Simulation summary

HfZrSe2Te2 in C2/m, (100) biaxial strain, ε = -1.6% by HSE06+D3(BJ) => near-Fermi-level density of states (DOS, window half-width ≈ 0.2 eV) 0.115 states/eV per atom, elastic strain energy 5.069 meV/atom, average in-plane normal stress (+ tensile, − compressive) -1.843 GPa
Ni2Te in Cmcm by HSE12 => near-Fermi-level density of states (DOS, window half-width ≈ 0.2 eV) 0.394 states/eV per atom
HfRuCoGa in F-43m by r2SCAN => near-Fermi-level density of states (DOS, window half-width ≈ 0.2 eV) 0.111 states/eV per atom
δ-AuSn in P6_3/mmc, +1% strain along [11-20], no Poisson relaxation by LDA => near-Fermi-level density of states (DOS, window half-width ≈ 0.2 eV) 0.330 states/eV per atom, mean Fermi speed 11.37 10⁵ m/s